formula & symmetry & system & theory & remark & surface energy [J/m²] \\
\hline
YIr2GaSi & P4/nmm & (100) surface, 8.1 Å film & DFT (r2SCAN) & - & 1.79 \\
Li$_2$S & P6$_3$/mmc, #194 & (11$\bar{2}$0) surface, 7.8 Å film & LAK & doubtful: it includes the strain energy of another functional's geometry & 0.53 \\
FeB-type SiTi & - & (110) surface, 9.5 Å film & DFT (PBEsol) & - & 2.09 \\
MoV$_3$ & Cmcm, #63 & (110) surface, 14.6 Å film & r2SCAN+D3(BJ)-ATM & - & 3.27 \\
CoRh$_2$ & P$\bar{3}$m1, #164 & (10$\bar{1}$0) surface, 4.6 Å film & hybrid DFT (HSE06) & doubtful: it includes the strain energy of another functional's geometry & 1.97 \\
Ca$_2$Se$_4$Sn & Pbam, #55 & (010) surface, 17.5 Å film & hybrid DFT (HSE06) & - & 0.57 \\
AsSc$_2$Te & P6$_3$/mmc, #194 & (11$\bar{2}$0) surface, 9.8 Å film & hybrid DFT (HSE06) & doubtful: it includes the strain energy of another functional's geometry & 1.06 \\
Si$_6$TaVW & Fmm2, #42 & (100) surface, 9.1 Å film & PET-OMAD-S (machine-learned potential) & - & 2.18 \\
FeHf$_2$Mn$_3$ & P6$_3$/mmc, #194 & (10$\bar{1}$0) surface, 12.5 Å film & DFT (r2SCAN) & - & 1.97 \\
CoNi$_2$Sn$_4$ & C2/m, #12 & (110) surface, 7.6 Å film & DFT (LDA) & doubtful: it includes the strain energy of another functional's geometry & 1.41 \\
GdKNaO$_5$Ta & P4/nmm, #129 & (100) surface, 8.5 Å film & hybrid DFT (HSE06) & doubtful: it includes the strain energy of another functional's geometry & 0.73 \\
GeIrZn$_2$ & P6$_3$/mmc, #194 & (0001) surface, 8.2 Å film & WC & doubtful: it includes the strain energy of another functional's geometry & 1.20 \\